DFT results

crystal	system	theory	remark	O 1s binding energy shift in the initial-state approximation, relative to the O mean in the pristine film [eV]	change in the atom's initial-state O 1s binding energy on introducing the defect [eV]
glassy InGaZnO4	O atom (bonded to 1 In, 1 Ga and 1 Zn; to 1 In, 1 Ga and 2 Zn without the defect; 3.19 Å from the defect) at an O vacancy holding one H (charge -1; as H on metal; the missing O was bonded to 1 Ga and 2 Zn; nearest metals Ga at 1.7 Å, Zn at 1.9 Å, Zn at 2.1 Å, Ga at 3.2 Å and Ga at 3.6 Å)	r2SCAN	not checked against measurements; a learned potential made the glass; it may ionize in a larger cell; metals trap two of the electrons, and in HSE06 such forms are almost never as stable as charge +1; without the cell's charged background, about 0.2 eV higher per unit of positive charge; with the core hole its sign may differ	-0.44	-0.22
In-Ga-O in the amorphous phase (In:Ga at. ratio 2:1)	O atom (neighbours Ga at 1.87 Å (which has 5 O), Ga at 1.99 Å (5 O), In at 2.08 Å (6 O); 2.54 Å from the defect) at interstitial H (charge -1; as H on metal; nearest metals In at 1.9 Å, In at 1.9 Å, Ga at 2.5 Å, Ga at 2.6 Å and In at 3.2 Å)	r2SCAN	not checked against measurements; a learned potential made the glass; usually not the lowest form at this charge; includes a lasting rearrangement of the glass; without the cell's charged background, about 0.2 eV higher per unit of positive charge; with the core hole its sign may differ	-0.56	-0.47
amorphous Ga-Zn oxide (Ga:Zn = 1:1)	O atom (bonded to 3 Ga; 2.85 Å from the defect) at interstitial H (charge +1; as a hydroxyl; nearest metals Ga at 2.4 Å, Ga at 2.6 Å, Zn at 2.6 Å, Zn at 2.6 Å and Zn at 2.6 Å)	r2SCAN	not checked against measurements; a learned potential made the glass; includes a lasting rearrangement of the glass; without the cell's charged background, about 0.2 eV higher per unit of positive charge; with the core hole its sign may differ	0.30	0.04
In-Zn-O in the amorphous phase (In:Zn at. ratio 5:1)	O atom (bonded to 4 In; 3.65 Å from the defect) at an O vacancy (charge +2; the missing O was bonded to 3 In; nearest metals In at 2.0 Å, In at 2.3 Å, In at 2.7 Å, In at 3.2 Å and In at 3.3 Å)	r2SCAN	not checked against measurements; a learned potential made the glass; without the cell's charged background, about 0.2 eV higher per unit of positive charge; with the core hole its sign may differ	0.06	0.00
In-Zn-O in the amorphous phase (In:Zn at. ratio 1:1)	O atom (bonded to 4 In; 3.09 Å from the defect) at interstitial H (charge +1; as a hydroxyl; nearest metals In at 2.6 Å, Zn at 2.6 Å, In at 2.7 Å, In at 2.9 Å and In at 3.0 Å)	r2SCAN	not checked against measurements; a learned potential made the glass; includes a lasting rearrangement of the glass; without the cell's charged background, about 0.2 eV higher per unit of positive charge; with the core hole its sign may differ	-0.53	0.01
glassy In2O3	O atom (bonded to 3 In; 3.85 Å from the defect) at interstitial H (charge -1; as H on metal; nearest metals In at 1.9 Å, In at 2.0 Å, In at 2.8 Å, In at 2.8 Å and In at 3.1 Å)	r2SCAN	not checked against measurements; a learned potential made the glass; usually not the lowest form at this charge; includes a lasting rearrangement of the glass; without the cell's charged background, about 0.2 eV higher per unit of positive charge; with the core hole its sign may differ	-0.45	0.07
amorphous Ga-Zn oxide (Ga:Zn = 5:1)	O atom (bonded to 3 Ga; 2.83 Å from the defect) at an O vacancy (charge 0; the missing O was bonded to 3 Ga; nearest metals Ga at 1.6 Å, Ga at 1.6 Å, Ga at 2.3 Å, Ga at 3.3 Å and Ga at 3.7 Å)	r2SCAN	not checked against measurements; a learned potential made the glass; with the core hole its sign may differ	0.73	0.21
amorphous oxide with a metal composition of In:Ga:Zn = 1:1:2	O atom (of a hydroxyl; neighbours Zn at 1.93 Å (which has 4 O), Ga at 1.99 Å (5 O); H at 0.991 Å; 0.99 Å from the defect) at interstitial H (charge -1; as a hydroxyl; nearest metals Zn at 2.3 Å, Zn at 2.3 Å, Ga at 2.5 Å, Ga at 2.8 Å and In at 3.0 Å)	r2SCAN	not checked against measurements; a learned potential made the glass; metals trap two of the electrons, and in HSE06 such forms are almost never as stable as charge +1; without the cell's charged background, about 0.2 eV higher per unit of positive charge; with the core hole its sign may differ	-0.04	0.21
amorphous In-Ga-Zn oxide (In:Ga:Zn = 10:1:1)	O atom (neighbours In at 2.07 Å (which has 5 O), In at 2.12 Å (5 O), In at 2.16 Å (5 O); 2.6 Å from the defect) at an O vacancy (charge +2; the missing O was bonded to 3 In and 1 Zn; nearest metals Zn at 2.3 Å, In at 2.3 Å, In at 2.4 Å, In at 2.7 Å and Zn at 3.1 Å)	r2SCAN	not checked against measurements; a learned potential made the glass; without the cell's charged background, about 0.2 eV higher per unit of positive charge; with the core hole its sign may differ	0.54	0.69
amorphous oxide with a metal composition of In:Ga:Zn = 2:1:1	O atom (bonded to 3 In and 1 Ga; 3.10 Å from the defect) at an O vacancy holding two H (charge +2; as one H on metal and a hydroxyl; the missing O was bonded to 3 In; nearest metals In at 1.9 Å, In at 2.1 Å, In at 2.3 Å, In at 3.1 Å and Ga at 3.3 Å)	r2SCAN	not checked against measurements; a learned potential made the glass; without the cell's charged background, about 0.2 eV higher per unit of positive charge; with the core hole its sign may differ	0.24	0.04
In-Ga-O in the amorphous phase (In:Ga at. ratio 1:1)	O atom (of a hydroxyl; neighbours In at 2.23 Å (which has 5 O), In at 2.27 Å (6 O), In at 2.43 Å (6 O); H at 0.980 Å; 0.98 Å from the defect) at an O vacancy holding two H (charge +2; as one H on metal and a hydroxyl; the missing O was bonded to 2 In and 1 Ga; nearest metals Ga at 1.9 Å, In at 2.3 Å, In at 2.3 Å, Ga at 3.6 Å and In at 3.7 Å)	r2SCAN	not checked against measurements; a learned potential made the glass; without the cell's charged background, about 0.2 eV higher per unit of positive charge; with the core hole its sign may differ	1.03	1.50
amorphous In-Ga-Zn oxide (In:Ga:Zn = 1:4:1)	O atom (bonded to 3 Ga; 3.27 Å from the defect) at an O vacancy (charge 0; the missing O was bonded to 3 Ga; nearest metals Ga at 1.6 Å, Ga at 1.7 Å, Ga at 2.4 Å, Ga at 2.8 Å and Ga at 3.2 Å)	r2SCAN	not checked against measurements; a learned potential made the glass; with the core hole its sign may differ	0.07	-0.08
Ga-Zn-O in the amorphous phase (Ga:Zn at. ratio 1:5)	O atom (bonded to 1 Ga and 3 Zn; 2.81 Å from the defect) at interstitial H (charge -1; as H on metal; nearest metals Zn at 1.6 Å, Zn at 1.8 Å, Zn at 2.6 Å, Ga at 2.9 Å and Zn at 3.2 Å)	r2SCAN	not checked against measurements; a learned potential made the glass; usually not the lowest form at this charge; without the cell's charged background, about 0.2 eV higher per unit of positive charge; with the core hole its sign may differ	0.17	-0.37
glassy Ga2O3	O atom (bonded to 4 Ga; 2.65 Å from the defect) at interstitial H (charge -1; as H on metal; nearest metals Ga at 1.6 Å, Ga at 2.0 Å, Ga at 2.7 Å, Ga at 2.8 Å and Ga at 3.2 Å)	r2SCAN	not checked against measurements; a learned potential made the glass; usually not the lowest form at this charge; without the cell's charged background, about 0.2 eV higher per unit of positive charge; with the core hole its sign may differ	0.19	0.13
amorphous oxide with a metal composition of In:Ga:Zn = 3:1:2	O atom (bonded to 2 In and 1 Zn; 2.80 Å from the defect) at an O vacancy holding two H (charge +2; as one H on metal and a hydroxyl; the missing O was bonded to 2 In and 1 Ga; nearest metals Ga at 1.8 Å, In at 2.2 Å, In at 2.4 Å, Ga at 3.4 Å and Zn at 3.5 Å)	r2SCAN	not checked against measurements; a learned potential made the glass; without the cell's charged background, about 0.2 eV higher per unit of positive charge; with the core hole its sign may differ	-0.42	0.29
In-Ga-O in the amorphous phase (In:Ga at. ratio 3:1)	O atom (bonded to 2 In and 1 Ga; 3.16 Å from the defect) at an O vacancy (charge 0; the missing O was bonded to 4 In; nearest metals In at 1.8 Å, In at 2.2 Å, In at 2.3 Å, In at 2.4 Å and Ga at 3.6 Å)	r2SCAN	not checked against measurements; a learned potential made the glass; with the core hole its sign may differ	0.07	-0.14
amorphous oxide with a metal composition of In:Ga:Zn = 1:1:4	O atom (bonded to 2 In and 1 Zn; to 2 In and 2 Zn without the defect; 2.13 Å from the defect) at an O vacancy (charge +2; the missing O was bonded to 1 In and 3 Zn; nearest metals In at 1.6 Å, Zn at 2.5 Å, Zn at 2.5 Å, Zn at 2.7 Å and Ga at 3.0 Å)	r2SCAN	not checked against measurements; a learned potential made the glass; without the cell's charged background, about 0.2 eV higher per unit of positive charge; with the core hole its sign may differ	-0.06	0.15
amorphous oxide with a metal composition of In:Ga:Zn = 1:3:2	O atom (bonded to 2 In, 1 Ga and 1 Zn; 3.15 Å from the defect) at interstitial H (charge -1; as a hydroxyl; nearest metals Zn at 2.5 Å, In at 2.7 Å, Ga at 2.8 Å, In at 2.8 Å and In at 3.0 Å)	r2SCAN	not checked against measurements; a learned potential made the glass; metals trap two of the electrons, and in HSE06 such forms are almost never as stable as charge +1; includes a lasting rearrangement of the glass; without the cell's charged background, about 0.2 eV higher per unit of positive charge; with the core hole its sign may differ	0.06	-0.41
amorphous In-Ga-Zn oxide (In:Ga:Zn = 3:2:1)	O atom (bonded to 3 In and 1 Ga; 3.64 Å from the defect) at an O vacancy (charge 0; the missing O was bonded to 2 In and 2 Ga; nearest metals In at 1.9 Å, Ga at 2.2 Å, In at 2.3 Å, Ga at 2.4 Å and In at 2.9 Å)	r2SCAN	not checked against measurements; a learned potential made the glass; with the core hole its sign may differ	0.31	0.01
amorphous oxide with a metal composition of In:Ga:Zn = 1:3:6	O atom (bonded to 4 Zn; 3.65 Å from the defect) at an O vacancy holding one H (charge -1; as H on metal; the missing O was bonded to 1 Ga and 3 Zn; nearest metals Ga at 1.8 Å, Zn at 1.9 Å, Zn at 2.2 Å, Zn at 2.6 Å and Zn at 3.3 Å)	r2SCAN	not checked against measurements; a learned potential made the glass; metals trap two of the electrons, and in HSE06 such forms are almost never as stable as charge +1; without the cell's charged background, about 0.2 eV higher per unit of positive charge; with the core hole its sign may differ	-0.05	0.16
amorphous In-Ga-Zn oxide (In:Ga:Zn = 1:2:1)	O atom (bonded to 1 In, 1 Ga and 1 Zn; 2.69 Å from the defect) at an O vacancy (charge +2; the missing O was bonded to 3 In; nearest metals In at 2.3 Å, In at 2.5 Å, In at 2.7 Å, Ga at 3.3 Å and Ga at 3.9 Å)	r2SCAN	not checked against measurements; a learned potential made the glass; without the cell's charged background, about 0.2 eV higher per unit of positive charge; with the core hole its sign may differ	0.69	0.57
In-Zn-O in the amorphous phase (In:Zn at. ratio 2:1)	O atom (bonded to 3 In and 1 Zn; 3.20 Å from the defect) at an O vacancy holding two H (charge 0; as two H on metals; the missing O was bonded to 4 In; nearest metals In at 2.1 Å, In at 2.2 Å, In at 2.7 Å, In at 3.0 Å and In at 3.5 Å)	r2SCAN	not checked against measurements; a learned potential made the glass; the structure isn't a minimum in HSE06; with the core hole its sign may differ	-0.52	-0.36
In-Zn-O in the amorphous phase (In:Zn at. ratio 1:3)	O atom (neighbours Zn at 1.95 Å (which has 4 O), Zn at 2.07 Å (4 O), Zn at 2.08 Å (4 O), In at 2.11 Å (5 O); 2.44 Å from the defect) at an O vacancy (charge 0; the missing O was bonded to 3 In and 1 Zn; nearest metals In at 2.0 Å, In at 2.0 Å, In at 2.7 Å, Zn at 2.7 Å and Zn at 2.9 Å)	r2SCAN	not checked against measurements; a learned potential made the glass; it may ionize in a larger cell; with the core hole its sign may differ	0.62	0.47
amorphous Ga-Zn oxide (Ga:Zn = 1:2)	O atom (bonded to 2 Ga and 1 Zn; 3.52 Å from the defect) at an O vacancy (charge 0; the missing O was bonded to 1 Ga and 2 Zn; nearest metals Zn at 1.4 Å, Ga at 1.5 Å, Zn at 2.2 Å, Ga at 3.2 Å and Ga at 3.5 Å)	r2SCAN	not checked against measurements; a learned potential made the glass; with the core hole its sign may differ	0.24	0.02